Crystal & Case & Method & Remark & Initial-state O 1s binding energy relative to the average for oxygen in the defect-free film [eV] & Initial-state chemical shift of the O 1s XPS binding energy from the same atom's defect-free value [eV] \\
\hline
InGaZnO$_4$ (amorphous) & O atom (bonded to 1 In, 2 Ga and 1 Zn; 3.98 Å from the defect) at interstitial H (charge -1; as a hydroxyl; nearest metals Ga at 2.4 Å, In at 2.6 Å, Ga at 2.7 Å, Zn at 2.8 Å and In at 3.3 Å) & r²SCAN & not checked against measurements; a learned potential made the glass; it may ionize in a larger cell; metals trap two of the electrons, and in HSE06 such forms are almost never as stable as charge +1; without the cell's charged background, about 0.2 eV higher per unit of positive charge; with the core hole its sign may differ & 0.57 & 0.02 \\